Computed values

With r2SCAN+rVV10, we obtain for the (001) surface of Sn3Se4 in C2/m (6.2 Å film) a surface formation energy of 0.55 J m⁻².
Calculations on the (101) facet of U2Cu4As5 (uranium copper arsenide) in I4/mmm (3.9-Å-thick slab) with PBEsol+SOC (remark: doubtful) yield a surface formation energy of 1.19 J m⁻².
Calculations on the intermetallic Ti2Rh(110) surface in I4/mmm (4.3-Å-thick slab) with PET-OMat-S (machine-learned potential) yield a surface formation energy of 1.79 J m⁻².
Calculations on the (010) facet of CdHgZnSe3 (cadmium mercury zinc selenide) in Cm (4.2-Å-thick slab) with PET-OMat-S (machine-learned potential) yield a surface formation energy of 0.17 J m⁻².
Calculations on the intermetallic Y2Ni3Cu(10-10) surface in P6_3/mmc (8.8-Å-thick slab) with N12 (remark: doubtful: it includes the strain energy of another functional's geometry) yield a surface formation energy of 1.48 J m⁻².
With GGA-PBEsol, we obtain for the (100) surface of In2Al3N5 in C2 (7.3 Å film) a surface formation energy of 2.68 J m⁻².
Calculations on the (100) facet of Cs2SrPb2Se4 (cesium strontium lead selenide) in C2/m (8.3-Å-thick slab) with r2SCAN+rVV10 (remark: doubtful: it includes the strain energy of another functional's geometry) yield a surface formation energy of 0.23 J m⁻².
Calculations on the (010) facet of MgOsO4 (magnesium osmium oxide) in Cmmm (9.7-Å-thick slab) with SevenNet-0+D3(BJ) (machine-learned potential) yield a surface formation energy of 0.72 J m⁻².
Calculations on the (001) surface of Ti2Au in I4/mmm (5.6 Å film) with EAM (force field) yield a surface formation energy of 1.40 J m⁻².
Calculations on the intermetallic ScNbRuRh(110) surface in F-43m (11.2-Å-thick slab) with r²SCAN yield a surface formation energy of 1.78 J m⁻².
Calculations on the (11-20) surface of BaCo2F6 in P-31m (8.0 Å film) with GGA-PBEsol yield a surface formation energy of 0.47 J m⁻².
Calculations on the (100) surface of WRh8 in I4/mmm (8.1 Å film) with r2SCAN+D3(BJ) yield a surface formation energy of 3.17 J m⁻².
With r2SCAN+SOC, we obtain for the Rb2TeAt6(101) surface in I4/m (6.7-Å-thick slab) (remark: doubtful: it includes the strain energy of another functional's geometry) a surface formation energy of 0.07 J m⁻².
Calculations on the (100) surface of FeTi2Si2 in P4/mbm (9.0 Å film) with GGA-PBEsol yield a surface formation energy of 2.60 J m⁻².
Calculations on the Mg2Ti4CN(11-20) surface in P-3m1 (6.1-Å-thick slab) with PET-MAD-S 1.6 (machine-learned potential) yield a surface formation energy of 2.15 J m⁻².
With optPBE-vdW, we obtain for the ordered Mg0.2Cd0.4Zn0.4Se(11-20) surface in R3m (4.1-Å-thick slab) (remark: doubtful: it includes the strain energy of another functional's geometry) a surface formation energy of 0.37 J m⁻².
Calculations on the (100) surface of RuNi8 in I4/mmm (11.2 Å film) with PET-OMat-S (machine-learned potential) yield a surface formation energy of 2.31 J m⁻².
With r²SCAN, we obtain for the (311) surface of L12 MnNi3 in Pm-3m (5.3 Å film) a surface formation energy of 2.53 J m⁻².
With LDA, we obtain for the rutile IrO2(100) surface (9.0-Å-thick slab) (remark: doubtful: it includes the strain energy of another functional's geometry) a surface formation energy of 2.74 J m⁻².
Calculations on the (110) surface of Cu7Al3 in C2/m (3.6 Å film) with HSE (remark: doubtful: it includes the strain energy of another functional's geometry) yield a surface formation energy of 1.43 J m⁻².
With r²SCAN, we obtain for the (100) facet of ZrHgS2 (zirconium mercury sulfide) in C2/c (12.4-Å-thick slab) (remark: doubtful) a surface formation energy of 0.40 J m⁻².
Calculations on the intermetallic NiAu5In4(110) surface in C2/m (11.8-Å-thick slab) with r²SCAN yield a surface formation energy of 0.80 J m⁻².
With HSE, we obtain for the (11-20) facet of SrZn2F6 (strontium zinc fluoride) in P-31m (5.3-Å-thick slab) a surface formation energy of 0.44 J m⁻².
Calculations on the (110) surface of Au6CuIn2 in P42/mnm (12.5 Å film) with PET-OMat-S (machine-learned potential) yield a surface formation energy of 0.71 J m⁻².